Calculated properties

When MgIn2SiSe6 (No. 148) is calculated with SevenNet-l3i5 (machine-learned potential), the bulk elastic modulus is 46 GPa. When C18H12N4 (No. 2) (at 1 GPa) is calculated with HSE06+D3, the longest H–neighbour distance in the first coordination sphere is 1.092 Å and the volume change is -7.484 %.